| crystal | symmetry | theory | result | measured |
|---|---|---|---|---|
| NaMgTiTaO6 | R3, no. 146 | DFT (PBEsol) | theoretical band gap 3.39 eV | - |
| TiSi2O5 | P1, no. 1 | r²SCAN+U | atomic volume 14.2 Å³ per atom | - |
| Fe11Co2Pd3 | Pm-3m | r2SCAN meta-GGA | ΔEf -0.04 eV/atom | - |
| V3O4 | I4_1md, no. 109 | r²SCAN+U | modulus of elasticity in shear 62 GPa; Young's modulus (Y) 168 GPa | - |
| CaLa2IrO6 | P2_1/m, no. 11 | r2SCAN meta-GGA | atomic volume 14.7 Å³ per atom | - |
| Ag6MgMo10O33 | P1, no. 1 | r²SCAN+U | ρ 5.24 g/cm³; energy above the convex hull of competing phases 50 meV per atom | - |
| Mo2O5 | C2/c | PBE0 | atomic volume 15.0 Å³ per atom | - |
| aluminum phosphate | Cc, no. 9 | r2SCAN meta-GGA | ΔEf -2.66 eV/atom | AlPO4 (phase not stated): formation enthalpy = -1733 kJ/mol (298 K) |
| GdSc3O6 | Pbca, no. 61 | r2SCAN meta-GGA | ρ 5.24 g/cm³; energy above the convex hull of competing phases 27 meV per atom; atomisation energy per atom 7.12 eV/atom | - |
| TiRuTeO7 | C222_1, no. 20 | r²SCAN+rVV10 | atomic volume 10.7 Å³ per atom | - |
| V11Pt4Al4 | R-3m, no. 166 | the learned potential PET-OMATPES, at its own relaxed structure and not DFT's | volume after relaxation with a machine learning potential 14.16 Å³ per atom; MLIP formation energy (MLIP-relaxed structures) -0.502 eV/atom; ΔE_MLIP vs. competing phases (all phases MLIP-relaxed) 69 meV per atom | - |
| FrFe2Cl7 | P2/c, no. 13 | r²SCAN+U | net spin moment 0.00 Bohr magnetons per atom | - |
| ThMn12-type YFe12 | I4/mmm, no. 139 | r2SCAN meta-GGA | max. atomic moment 2.89 μ_B; μ_0M_s 2.08 T; Fermi-level spin polarization magnitude 54 %; magnetic energy difference ΔE = E_other − EFM (lowest-energy other order) 190 meV per magnetic atom | - |
| Mn3AsPo2 | P6_3/mmc, no. 194 | r2SCAN meta-GGA | ΔEf -0.25 eV/atom | - |
| NiTi2Te5 | P-3m1, no. 164 | r²SCAN+rVV10 | atomic volume 24.7 Å³ per atom | - |
| PdScAlTe5 | C2/m, no. 12 | r²SCAN+rVV10 | atomic volume 28.9 Å³ per atom | - |
| In5BiSb3As | R3m | r²SCAN+rVV10 | ρ 5.99 g/cm³; energy above the convex hull of competing phases 30 meV per atom; atomisation energy per atom 2.89 eV/atom; N(EF) 0.05 per eV per atom | - |
| calcium zirconium selenide | P2_1/m, no. 11 | r2SCAN meta-GGA | theoretical band gap 0.86 eV | - |
| Al2NbWO4Cl8 | C2/m, no. 12 | r²SCAN+U+rVV10 | ρ 3.73 g/cm³; energy above the convex hull of competing phases 102 meV per atom | - |
| MnP-type iron monophosphide | Pnma, no. 62 | r2SCAN meta-GGA | ρ 6.36 g/cm³; energy above the convex hull of competing phases -74 meV per atom; atomisation energy per atom 4.47 eV/atom; N(EF) 0.10 per eV per atom | density = 6.07 g/cm³ (MnP type, 298 K) |
| La2SiN2S2 | C2/c, no. 15 | PET-MAD, harmonic, on a structure that the potential relaxed and DFT didn't | lowest Γ-point optical phonon frequency from a machine-learned potential (negative if imaginary) 38 1/cm; highest Γ-point phonon frequency without LO-TO splitting (machine-learning potential) 1073 1/cm; lowest vibrational wavenumber among modes that double the unit cell (machine-learned force field, negative when imaginary) 24 1/cm; MLIP minimum phonon frequency ω_min (negative if imaginary, otherwise 0) 0 1/cm; maximum phonon frequency (machine-learning potential) 1073 1/cm; ⟨ωph⟩ (ML potential) 324 1/cm | - |
| LaCu5Si | P2_1/m, no. 11 | r2SCAN meta-GGA | atomic volume 15.7 Å³ per atom | - |
| Cu2SiO4 | R-3, no. 148 | r²SCAN+U | ΔEf -1.68 eV/atom | - |
| SnMoN | P4/nmm, no. 129 | r²SCAN+rVV10 | ΔEf 0.11 eV/atom | - |